| formula | space group | system | theory | remark | result |
|---|---|---|---|---|---|
| MnKCl₃(100) surface | P4/mbm | 6.9 Å thick film | HSE03 | not the ground state | computed E_gap 4.1 eV |
| Y3Ge2 | P4/mbm | (100) surface, 3.8 Å film | GAM | - | work function Φ 3.0 eV |